We ran HSE12 on CCuHf3 (Cmcm, no. 63) and found that its computed bandgap energy is 0.00 eV.